rhombohedral CaTiF<sub>6</sub> (calcium fluorotitanate) (R-3), vanadium replacing titanium, 1/4 substitution by DFT (PBEsol) => theoretical maximum gap around the Fermi energy 3.604 eV, theoretical E<sub>gap</sub> (HOMO-LUMO) 0.000 eV
tetragonal Al<sub>4</sub>Cu<sub>2</sub>Ir<sub>2</sub>Ru (1 0 0) (I-4m2), film thickness 4.0 Å by r2SCAN meta-GGA => ionization energy 4.4 eV
monoclinic GaRu<sub>4</sub>Y<sub>4</sub> (C2/m) by HSEsol => theoretical VBM–CBM gap 0.0 eV
monoclinic Ge<sub>3</sub>S<sub>2</sub>Se<sub>3</sub>Sn<sub>2</sub> (0 1 0) (Cm), film thickness 4.0 Å by HSE06 hybrid DFT (remark: doubtful: it includes the strain energy of another functional's geometry) => γ<sub>surf</sub> 0.0 J/m2
tetragonal Ce<sub>2</sub>PbPd<sub>2</sub> (1 0 0) (P4/mbm), film thickness 3.9 Å by HSE06 hybrid DFT => electronic density of states near the Fermi level (within about 0.2 eV) 1.129 states/eV per atom
AlCaPt, (100) surface slab, about 7 Å thick, with tin in place of the outermost aluminum by DFT (PBEsol) => electron work function 4.0 eV
tetragonal MoTa<sub>3</sub> (P4/nmm), neutral tantalum vacancy (next to 4 Mo and 10 Ta), cell size N<sub>atoms</sub> = 32 by HISS => electronic density of states near the Fermi level (within about 0.4 eV) 0.894 states/eV per atom
orthorhombic MoTi<sub>4</sub>V (Amm2) by HSE06 hybrid DFT => electronic density of states near the Fermi level (within about 0.4 eV) 0.846 states/eV per atom
monoclinic Cd<sub>5</sub>Mg<sub>2</sub>S<sub>5</sub>Se<sub>2</sub> (Cm) by SCAN+rVV10 (remark: doubtful: it includes the strain energy of another functional's geometry) => E<sub>f</sub> -1.0 eV atom⁻¹
cubic ordered V<sub>3</sub>Sn<sub>0.5</sub>Ge<sub>0.5</sub> (Pm-3), gallium replacing tin, 1/4 substitution by DFT (PBEsol) => electronic density of states near the Fermi level (within about 0.4 eV) 1.318 states/eV per atom
tetragonal CaGeNi (P4/nmm), gallium replacing germanium, 1/8 substitution by PET-OMat-S (machine-learned potential) => substitution energy 0.3 eV
Rb2PdH4 (P42/mnm), (100) surface, 14.5 Å film by HISS => theoretical VBM–CBM gap 4.5 eV
orthorhombic SrSnO<sub>3</sub> (strontium tin oxide) (Cmcm) by DD-r2SCANH => theoretical maximum gap around the Fermi energy 5.332 eV, theoretical E<sub>gap</sub> (HOMO-LUMO) 5.332 eV [experiment: SrSnO3 (perovskite, Pnma): optical gap = 4.06 eV]
K2AuBr5 (I4mm) by GW (G0W0 from r2SCAN) => theoretical VBM–CBM gap 2.0 eV
orthorhombic FeHfTaTi (Fmmm) by PBEsol+DMFT => maximum long-time d-shell magnetic moment in the paramagnetic phase 0.550 μ_B, maximum instantaneous local moment of a d shell 1.757 μ_B, quasiparticle mass enhancement 1.375
orthorhombic Cr<sub>3</sub>RuV<sub>4</sub> (Pmmm) by r2SCAN meta-GGA => average volume per atom 12 Å³/atom
monoclinic ordered PbS<sub>0.5</sub>Se<sub>0.5</sub> (Cm), neutral hydrogen interstitial, cell size N<sub>atoms</sub> = 36 by r2SCAN meta-GGA => largest displacement of a host atom 0.299 Å
monoclinic MgO<sub>6</sub>Sr<sub>2</sub>Te (C2/m), selenium replacing oxygen (5-fold site), 1/24 substitution by DFT (PBEsol) => substitution energy 5.1 eV
UB2O6, sheet by r2SCAN meta-GGA => CBM depth below vacuum 5.4 eV
orthorhombic Al<sub>5</sub>CuNi<sub>6</sub> (Immm) by DFT-LDA => electronic density of states near the Fermi level (within about 0.4 eV) 0.503 states/eV per atom
orthorhombic Ga<sub>4</sub>InP<sub>4</sub>Sb (Imm2), neutral gallium vacancy (next to 3 P and 1 Sb), 30-atom supercell, referenced to the pure elements by PET-OMat-S (machine-learned potential) => E<sub>f</sub> 1.2 eV
D022 tantalum trialuminide (I4/mmm), indium replacing aluminum (site 2 of 2), 1/27 substitution by r2SCAN+SOC => electronic density of states near the Fermi level (within about 0.4 eV) 0.167 states/eV per atom
cubic Ni<sub>3</sub>Ta (Pm-3n), neutral tantalum vacancy, supercell size: 32 atoms, chemical potential limit: Ni-rich by HSE06 hybrid DFT (remark: doubtful: it includes the strain energy of another functional's geometry) => E<sub>f</sub> 4.7 eV
CuPd5In2SnSb (Pm) by MACE-MPA-0 (machine-learned potential) => Debye temperature from elastic constants 201.3 K